DFT results

We ran r²SCAN on an O atom (bonded to 1 In, 1 Ga and 2 Zn; 2.60 Å from the defect) at an O vacancy (charge 0; the missing O was bonded to 1 In, 1 Ga and 2 Zn; nearest metals Ga at 1.5 Å, Zn at 1.5 Å, In at 2.2 Å, Zn at 2.5 Å and Zn at 3.6 Å) in amorphous InGaZnO4 (cooled at 3 K/ps) (remark: such values missed their lab check; a learned potential made the glass) and found that its ¹⁷O quadrupole coupling constant (C_Q) is -2.67 MHz and its asymmetry η_Q of the quadrupole coupling tensor is 0.82.